Computed values

r2SCAN+rVV10 gives LiTl2Br6 (P-1, triclinic) a net spin moment of 0.00 μ_B/atom.
r2SCAN+rVV10 gives Rb2TiI6 (P-3m1, trigonal) a net spin moment of 0.00 μ_B/atom.
r2SCAN predicts that Ra2LuPaO6 (C2/m, monoclinic) has a net spin moment of 0.00 μ_B/atom.
r2SCAN gives Al2SiCN2 (P63mc) a net spin moment of 0.00 μ_B/atom.
r2SCAN predicts that SrLa2BeO5 (I4/mcm, tetragonal) has a net spin moment of 0.00 μ_B/atom.
r2SCAN predicts that NH4NiCl3 (I4/mcm) has a net spin moment of 0.00 μ_B/atom.
PBE gives ZnCr2O4 (Fd-3m, cubic) a net spin moment of 0.00 μ_B/atom.
r2SCAN gives InTaO3 (R-3, rhombohedral) a net spin moment of 0.00 μ_B/atom.
r2SCAN+rVV10 predicts that Rb2WSe4 (Pnma, orthorhombic) has a net spin moment of 0.00 μ_B/atom.
r2SCAN+rVV10 gives NbVO4 (Pna21, orthorhombic) a net spin moment of 0.33 μ_B/atom.
r2SCAN gives Sr8Fe2Sb2O7 (R-3m) (remark: the magnetic order is undecided) a net spin moment of 0.27 μ_B/atom.
r2SCAN+D4 gives delafossite CuTaN2 a net spin moment of 0.00 μ_B/atom.
r2SCAN gives ZrNiAl2 (Cmcm, orthorhombic) a net spin moment of 0.00 μ_B/atom.
PBE predicts that GdOBr (Pmmn, orthorhombic) has a net spin moment of 0.00 μ_B/atom.
r2SCAN gives NiPdGe2 (Pmn21, orthorhombic) a net spin moment of 0.00 μ_B/atom.
r2SCAN+rVV10 predicts that BCl3 (P63/m, hexagonal) has a net spin moment of 0.00 μ_B/atom.